Task: estimate the DFT (LDA) result for rhombohedral Ti2GaO (space group R3m, #160).
Answer: volume per atom 12.2 A^3/atom

Task: estimate the PET-OMAD-S (machine-learned potential) result for rhombohedral In2Ga3As4Sb (space group R3m, #160) (-1% biaxial strain in the (0001) plane).
Answer: volume per atom 25.7 A^3/atom